DFT results

formula & symmetry & method & ΔH$_{mix}$ relative to NiAl (Pm$\bar{3}$m) and RhAl (Pm$\bar{3}$m) [meV/atom] \\
\hline
tetragonal NiRhAl$_{2}$ & P4/mmm, no. 123 & PET-OMAD-S (machine-learned potential) & 31.18 \\